Simulation summary

Pt(111) (clean) vs. a-SiO2 (4.1 OH nm⁻²), initial uptake of MoCl5 after the inhibitor bis(dimethylamino)dimethylsilane (100 Pa; a full layer wherever it stays), precursor partial pressure 10 Pa; transition-state theory on optB88-vdW//r2SCAN+rVV10 (no better than guessing on published processes) (remark: r2SCAN+rVV10 missed its lab check on sticking probabilities; first steps on ideal surfaces, not a film's selectivity; one patch of a glass that a learned potential made; the slab has a lower form; this approach missed its lab check on selectivity; uptake on Pt(111) may be too high); log10 uptake rate on Pt(111) minus log10 uptake rate on SiO2 at 250 °C 6.6